Calculated properties

Task: estimate the DFT (PBEsol) result for FePt9 (P-6m2).
Answer: net spin moment 0.37 μB per atom